Computed values

LDA predicts that RbCuAlN2 (space group P-4m2) (+1% biaxial strain in the (001) plane) has a D(E) averaged from about 0.2 eV below to about 0.2 eV above E_F of 0.656 states/eV per atom and a largest local spin magnetic moment μ_spin of 0.000 μ_B. vdW-DF-cx gives SbTaBi2Cl2 (space group P-6m2, hexagonal) a D(E) averaged from about 0.2 eV below to about 0.2 eV above E_F of 0.449 states/eV per atom. PBE predicts that Co6MoTa (space group P-6m2, hexagonal) (-2.25% biaxial strain in the (0001) plane) has a D(E) averaged from about 0.2 eV below to about 0.2 eV above E_F of 0.950 states/eV per atom. PBEsol gives Cd2SO (space group P4/mmm, tetragonal) (remark: doubtful) a D(E) averaged from about 0.2 eV below to about 0.2 eV above E_F of 0.014 states/eV per atom. LDA gives Au (+1.6% biaxial strain in the (001) plane, other dimensions held) a D(E) averaged from about 0.2 eV below to about 0.2 eV above E_F of 0.288 states/eV per atom, an average electron speed at the Fermi level of 13.27 10⁵ m/s, a strain energy E_s of 9.651 meV atom⁻¹ and an average in-plane normal stress (+ tensile, − compressive) of 5.569 GPa. PBE gives Pb4Sb2O (space group I4/mmm, tetragonal) (remark: doubtful) a D(E) averaged from about 0.2 eV below to about 0.2 eV above E_F of 0.137 states/eV per atom. r2SCAN gives NaInO (space group P4/mmm, tetragonal) a D(E) averaged from about 0.2 eV below to about 0.2 eV above E_F of 0.194 states/eV per atom. PW91 gives Ni3PtSiGe3 (space group Pm, monoclinic) (+3% shear strain between [100] and [010]) a D(E) averaged from about 0.2 eV below to about 0.2 eV above E_F of 0.352 states/eV per atom.